First-principles data

Q: What does HSE06 give for Ag$_2$SiTe$_3$ (space group Cm, monoclinic) (shear strain of +4.5% between the [100] and [010] directions)?
A: The density of states within about 0.4 eV of the Fermi level is 0.250 states/eV per atom.

Q: What does evGW@r2SCAN give for ordered Si$_{0.5}$Sn$_{0.5}$ (space group I$\bar{4}$, tetragonal) (biaxial ε$_∥$ = +0.8%, (001) plane)?
A: The calculated band gap is 0.95 eV.